Simulation summary

LiMnP (space group Fddd) by r2SCAN+rVV10 -> hole mass in the lightest direction 0.80 mₑ, hole mass in the heaviest direction 4.71 mₑ, density-of-states mass of the holes 1.47 mₑ, holes' distance to the next band at their edge 0.10 eV, holes' least distance to the next band, among the states near their edge 0.06 eV, distance from the holes' edge to the other spin's 0.00 eV
Cs2AgRhCl6 (space group Fm-3m) by r2SCAN+rVV10 -> hole mass in the lightest direction 4.92 mₑ, hole mass in the heaviest direction 4.92 mₑ, density-of-states mass of the holes 15.48 mₑ, holes' distance to the next band at their edge 0.00 eV, holes' least distance to the next band, among the states near their edge 0.00 eV, distance from the holes' edge to the other spin's 0.00 eV